PBEsol run on CdNa3H5 (I4/mcm, #140) finished: ΔH_f = -0.10 eV/atom
optB88-vdW run on TiSrN2 (I-42d, #122) finished: ΔH_f = -1.56 eV/atom
SCAN+rVV10 run on CoHfGe2Si2 (R3m, #160) finished: ΔH_f = -0.30 eV/atom
PBEsol run on InGa2P2Bi (Cm, #8) finished: ΔH_f = -0.15 eV/atom
LDA run on NbLuO4 (Cmc21, #36) finished: ΔH_f = -3.32 eV/atom
MACE-MPA-0 (machine-learned potential) run on PbN3Cl (P21/m, #11) finished: ΔH_f = -0.15 eV/atom
r2SCAN run on InCu5 (P-62m, #189) finished: ΔH_f = 0.01 eV/atom
r2SCAN run on Zn7Se5Te2 (R3m) finished: ΔH_f = -0.74 eV/atom
RPA@r2SCAN run on Al2CTe (P-4m2, #115) finished: ΔH_f = -0.22 eV/atom
PBEsol run on Pt2IrNb3 (P4/mmm, #123) finished: ΔH_f = -0.64 eV/atom
r2SCAN run on AgNi2Au2Sn (Imm2) finished: ΔH_f = 0.12 eV/atom
RPA@r2SCAN run on InRu2Ti (Fm-3m, #225) finished: ΔH_f = -0.40 eV/atom
r2SCAN run on Al2In3NP4 (Imm2, #44) finished: ΔH_f = -0.51 eV/atom
vdW-DF-cx run on TaGeSb (P4/nmm, #129) finished: ΔH_f = -0.24 eV/atom
revTPSS run on Cd3SSeTe (Imm2, #44) finished: ΔH_f = -0.47 eV/atom
optPBE-vdW run on TlLi2PBr6 (R-3, #148) finished: ΔH_f = -1.14 eV/atom